First-principles data

PdCu3Ga3 (0001) (No. 176), 10.4 Å film by OFR2 -> work function 4.6 eV